Calculated properties

Crystal; Case; Method; Remark; Result
GaN; manganese substituting for gallium, charge +1, spin 3/2, about Cs symmetry, nucleus: Ga with 4 N at 1.93 to 2.00 Å, 3.16 Å from the atom with the most spin, mean of 2 alike; r²SCAN on HSE06 geometries; -; "nuclear quadrupole coupling constant (NQCC) of gallium-69 15.8 MHz; Voronoi atomic spin population ρ 0.005 electrons"
monoclinic Ga2O3; pair made of fluorine substituting for oxygen and lithium substituting for gallium, charge +1, spin 1, on the Ga site with 4 O at a mean 1.84 Å and the O site with 3 Ga at a mean 1.91 Å, about Cs symmetry, nucleus: Ga with 6 O at 1.93 to 2.07 Å, 2.01 Å from the atom with the most spin, mean of 2 alike; DD-PBE0 on HSE06 geometries; the sign means little, as η is near 1; nuclear quadrupole coupling constant (NQCC) of gallium-69 10.6 MHz